1. Ti2Ga (No. 63), under +1.5% shear between [001] and [100]: DFT-r2SCAN strain energy Es 1.118 meV per atom, shearing stress 1.456 GPa
2. Ni5LiP (P4/mmm), +1.5% uniaxial strain along [110]: PET-OMat-S (machine-learned potential) strain energy Es 1.332 meV per atom, σ_uniaxial (tensile > 0) 2.455 GPa
3. Pb8S5SeTe2 (No. 10), uniaxially strained by +4.5% along [001], zero transverse strain: PET-MAD-S 1.6 (machine-learned potential) strain energy Es 12.57 meV per atom, σ_uniaxial (tensile > 0) 2.994 GPa
4. L12 TiPd3 (Pm-3m), -1.2% biaxial strain in the (111) plane: SevenNet-l3i5 (machine-learned potential) strain energy Es 3.895 meV per atom, avg. in-plane stress (+ = tension) -3.540 GPa